formula & symmetry & method & remark & mixing energy relative to Sn₂STe and Sn₂SeTe in the Pmc21 structure [meV per atom] \\
\hline
Sn4SeSTe2 & Pm & DFT-HSE06 & doubtful: it includes the strain energy of another functional's geometry & 0.691 \\